[PBEsol on HSE06 geometries] monoclinic ZrO2 (P21/c), C on O's site next to interstitial H, charge 0, spin 1/2, on the O site with 3 Zr at a mean 2.09 Å, about C1 symmetry (remark: this charge is never the stable one): combined contribution of all carbon atoms to the net spin magnetisation = 0.63 electrons, combined contribution of all hydrogen atoms to the net spin magnetisation = 0.06 electrons, combined contribution of all oxygen atoms to the net spin magnetisation = 0.22 electrons, combined contribution of all zirconium atoms to the net spin magnetisation = 0.09 electrons